Within r²SCAN on HSE06 geometries, Al on C's site next to Be on C's site in C (Fd-3m) (charge +1, spin 1, about C3v symmetry, nucleus: Be with 6 C at 1.66 to 1.85 Å and 1 Al at 1.94 Å, part of the defect, 3.46 Å from the atom with the most spin) is found to have an isotropic hyperfine coupling constant for ⁹Be of 0.81 MHz, an axial component b of the beryllium-9 hyperfine tensor (A∥ = A_iso + 2b) of 0.08 MHz, a ⁹Be quadrupole coupling constant of 1.10 MHz and an integrated spin magnetization in the atom's Voronoi volume of 0.017 electrons.
Within DD-PBE0 on HSE06 geometries, Be on Al's site in wurtzite AlN (P63mc) (charge 0, spin 1/2, about C3v symmetry, nucleus: Be with 3 N at 1.72 Å, part of the defect, 2.57 Å from the atom with the most spin) is found to have an isotropic hyperfine coupling constant for ⁹Be of 1.26 MHz, an axial component b of the beryllium-9 hyperfine tensor (A∥ = A_iso + 2b) of -0.58 MHz, a ⁹Be quadrupole coupling constant of 2.00 MHz and an integrated spin magnetization in the atom's Voronoi volume of 0.007 electrons.
Within DFT-HSE06, Be on Si's site in 3C-SiC (F-43m) (3C polytype, charge -1, spin 1/2, about C3v symmetry, nucleus: Be with 3 C at 1.82 to 1.83 Å, part of the defect, 2.3 Å from the atom with the most spin) is found to have an isotropic hyperfine coupling constant for ⁹Be of 2.68 MHz, an axial component b of the beryllium-9 hyperfine tensor (A∥ = A_iso + 2b) of -1.42 MHz, a ⁹Be quadrupole coupling constant of 1.74 MHz, a η of 0.00, an integrated spin magnetization in the atom's Voronoi volume of 0.053 electrons and a local s-channel spin population (PAW-sphere projection) of -0.002 electrons.
The Be_Ga–Hf_Ga complex in β-Ga2O3 (C2/m, monoclinic) (charge +1, spin 1/2, on the Ga site with 4 O at a mean 1.84 Å and the Ga site with 6 O at a mean 2.00 Å, about C1 symmetry, nucleus: Be with 4 O at 1.60 to 1.87 Å, part of the defect, 1.87 Å from the atom with the most spin) was studied in r²SCAN on HSE06 geometries, where its isotropic hyperfine coupling constant for ⁹Be equals 3.31 MHz, its axial component b of the beryllium-9 hyperfine tensor (A∥ = A_iso + 2b) equals -1.04 MHz, its ⁹Be quadrupole coupling constant equals 0.90 MHz and its integrated spin magnetization in the atom's Voronoi volume equals -0.009 electrons.
Within PBEsol on HSE06 geometries, Be on Al's site in α-Al2O3 (R-3c) (charge +2, spin 3/2, about C3 symmetry, nucleus: Be with 3 O at 1.58 Å, part of the defect, 2.84 Å from the atom with the most spin) is found to have an isotropic hyperfine coupling constant for ⁹Be of 0.24 MHz, an axial component b of the beryllium-9 hyperfine tensor (A∥ = A_iso + 2b) of -0.13 MHz, a ⁹Be quadrupole coupling constant of 2.08 MHz and an integrated spin magnetization in the atom's Voronoi volume of -0.003 electrons.